MgV2O5 (Cmcm), bands: r2scan
functional: r2SCAN
bandwidth W of the frontier d band: 1.05 eV
t_max (frontier d bands): 0.101 eV
electronic dimensionality from the connectivity of the dominant hopping integrals: 2
spread of the on-site energies of the frontier d orbitals: 0.00 eV